| Compound | Symmetry | Theory | Magnetic moment [μB/atom] |
|---|---|---|---|
| MoVTe4 | P-6m2, #187 | PBEsol+SOC | 0.15 |